Computed values

Calculations on the reaction [C4H9S]* + Ru(chd)(CO)3 → [C4H9S]Ru(chd)(CO)2* + CO (Ru(chd)(CO)3 = tricarbonyl(1,3-cyclohexadiene)ruthenium) at a full inhibitor layer of butanethiol (bound by BuSH → C4H9S* + ½ H2; 5.6 per nm²), less one molecule per cell, on bare TiN(100) (1.78 nm² cell) with r2SCAN+rVV10 (remark: not checked against measurements; other bonds change too; the reference layer relaxed to a lower form) yield a reaction energy before product desorption, relative to the separated reactants of 1.10 eV and a ΔE_rxn (separated reactants → separated products) of 1.11 eV.

Calculations on the reaction Ni(EtCp)* + H* → Ni* + EtCpH* on Ni(111) (EtCpH: 1-ethylcyclopentadiene) with RPBE//rev-vdW-DF2 (remark: this method puts whole depositions too far uphill) yield a surface reaction energy ΔE, each adsorbate in its own cell of 1.48 eV.

With RPBE//rev-vdW-DF2, we obtain for the surface reaction Si(CH3)(OC(CF3)(CHC(CF3)(O)))(ads) → SiOC(CF3)(CHC(CF3)(O))(ads) + CH3(ads) on Ru(0001) (remark: not checked against measurements) a surface reaction energy ΔE, each adsorbate in its own cell of 0.56 eV.

Calculations on the reaction O-H* + O-InMe2* → (O)2InMe* + CH4 (later ligand exchange; following O-H* + InMe3 → O-InMe2* + CH4; the grafted In is bonded to one O of the surface) on non-crystalline SiO2 with 4.1 surface OH per nm² (surface supercell of 1.45 nm²) with RPBE//r2SCAN+rVV10 (remark: not checked against measurements; one patch of a glass that a learned potential made) yield a ΔE_rxn (separated products) of -0.40 eV and a surface reaction energy excluding product desorption of -0.08 eV.

With optB88-vdW//rev-vdW-DF2, we obtain for CH2CC* → CHCC* + H* on Al/Ni-terminated NiAl(110) (remark: not checked against measurements) a surface reaction energy ΔE, each adsorbate in its own cell of 0.49 eV.

Calculations on AlCl2* → AlCl* + Cl* on Ir(111) with r2SCAN+rVV10//rev-vdW-DF2 (remark: this method puts whole depositions too far uphill) yield a surface reaction energy ΔE, each adsorbate in its own cell of -0.01 eV.

With RPBE//rev-vdW-DF2, we obtain for the reaction Ni(EtCp)* + H* → Ni* + EtCpH* on Ni/Si-terminated NiSi(111) (EtCpH: 1-ethylcyclopentadiene) (remark: this method puts whole depositions too far uphill) a surface reaction energy ΔE, each adsorbate in its own cell of 0.38 eV.

Calculations on the reaction CH3N(CH)CH3* → CH3N(C)CH3* + H* on Cu(111) with rev-vdW-DF2 (remark: not checked against measurements) yield a surface reaction energy ΔE, each adsorbate in its own cell of -0.04 eV.

Calculations on the Al–I scission step Al(CH3CH(CH3)O)I(a) → Al(CH3CH(CH3)O)(a) + I(a) on the γ-TiAl(110) slab with Al termination with rev-vdW-DF2 (remark: this method puts whole depositions too far uphill) yield a surface reaction energy ΔE, each adsorbate in its own cell of 0.71 eV.

With RPBE//rev-vdW-DF2, we obtain for the reaction Mo(NH3)F3* → Mo(NH3)F2* + F* on Mo/N-terminated β-Mo2N(001) (remark: this method puts whole depositions too far uphill) a surface reaction energy ΔE, each adsorbate in its own cell of -0.17 eV.

Calculations on the reaction triazole → C2H3N3* (with its ring open; triazole = 1,2,4-triazole) on bare tungsten(110) (supercell area of 1.13 nm²) with rev-vdW-DF2//r2SCAN+rVV10 (remark: not checked against measurements) yield a ΔE, separated reactants → adsorbed products, annealed surface of -4.56 eV.

Calculations on H loss from C2H5* to give C2H4* and H* on Si-terminated C49-TiSi2(021) (a axis shortest, b axis longest) with optB88-vdW//rev-vdW-DF2 (remark: not checked against measurements) yield a surface reaction energy ΔE, each adsorbate in its own cell of 0.41 eV.

With rev-vdW-DF2//r2SCAN+rVV10, we obtain for the reaction [C2H3O2]* + RuCpEt(CO)2 → [C2H3O2]Ru(C5H5)Et(CO)* + CO (RuCpEt(CO)2 = dicarbonyl(cyclopentadienyl)(ethyl)ruthenium) at a full inhibitor layer of acetic acid (bound by AcOH + NH2* → C2H3O2* + NH3; 4.3 per nm²) on amorphous Si3N4 with 4.3 NH2 and 4.3 NH per nm² (1.16 nm² cell) (remark: not checked against measurements; its edge-sharing tetrahedra may be unusually reactive; one patch of a glass that a learned potential made; the separated products may be too high; the slab has a lower form) a ΔE_rxn (separated reactants → separated products) of 1.32 eV.

Calculations on the ligand transfer O* + CCl4 → O-CCl3* + Cl*, which hands Cl to a top Zn atom (originally bonded to 3 O) on adsorbate-free wurtzite ZnO(10-10) (cell area 1.34 nm²) with r2SCAN+rVV10 (remark: not checked against measurements; other bonds change too) yield a reaction energy from the separated reactants to the product of -3.44 eV.

With rev-vdW-DF2//r2SCAN+rVV10, we obtain for the reaction [C5H13O2Si]* + Ru(tmm)(CO)3 → [C5H13O2Si]Ru(tmm)(CO)2* + CO (Ru(tmm)(CO)3 = tricarbonyl(trimethylenemethane)ruthenium) at a full inhibitor layer of trimethoxy(propyl)silane (bound by Si(nPr)(OMe)3 + H* → SiC5H13O2* + CH4O; 1.6 per nm²) on amorphous Ta2O5 with 4.7 OH per nm² (1.27 nm² cell) (remark: not checked against measurements; one patch of a glass that a learned potential made; the slab has a lower form) a reaction energy before product desorption, relative to the separated reactants of 1.03 eV and a ΔE_rxn (separated reactants → separated products) of 1.19 eV.

With ωB97M-V//r2SCAN+rVV10, we obtain for the reaction O-H* + B2H6 → O-BH2* + BH3* + H2 (with further changes of bonds) on a-Si2N2O (NH2: 1.7 nm⁻², OH: 3.4 nm⁻², NH: 3.4 nm⁻²) (supercell area of 1.18 nm²) (remark: not checked against measurements; its edge-sharing tetrahedra may be unusually reactive; one patch of a glass that a learned potential made; other bonds change too; the gaseous product is hardly bound there; the slab has a lower form) a reaction energy before product desorption, relative to the separated reactants of -0.23 eV.